* MoOCl2 adsorbed on Mo(110) already carrying 6.2 O adatoms per square nanometre, A = 1.12 nm²: r²SCAN+rVV10//rev-vdW-DF2 (remark: the same calculation in rev-vdW-DF2 missed its lab check on clean surfaces; the layer rearranges into a higher form than its reference, and a lower one may exist; an adsorbed state may be short-lived) E_ads (negative if bound) -4.06 eV, change in adsorbate binding energy from the clean surface (positive = weakened, negative = strengthened) 1.19 eV
* an extra Na atom in hydrogenated amorphous carbon (a-C:H) with 36% H, Fermi level at mid-gap: HSE06 on r²SCAN geometries (remark: not checked against measurements; the glass is a bond-switching model) most stable charge state 1 e
* bare a-InGaZnO4 surface, C atom (bonded to 3 H and N; one of 8 alike) of intact adsorbed Zr(NMe2)4, at a coverage of 0.86/nm²: r²SCAN on r²SCAN+rVV10 geometries (remark: one small patch, and a learned potential made the glass; partly dissociated, with a bond stretched by over 18%) Bader charge on C in the ground state 0.44 e, q_Bader(C) with the core hole (hole charge included) -0.77 e, increase in the adsorbate's Bader electron population with the core hole (an overestimate of the charge transfer) 0.18, highest minus lowest initial-state C 1s core-level shift (CLS) among like atoms 0.66 eV
* anatase TiO2 co-doped with 1 Sc substituting for Ti and 1 interstitial H per 8 formula units, relaxed to zero stress, lowest-energy configuration sampled: r²SCAN+rVV10 (remark: this method missed its lab check; these methods wrongly put other TiO2 phases below rutile) energy difference ΔE relative to the rutile structure 23.3 meV per formula unit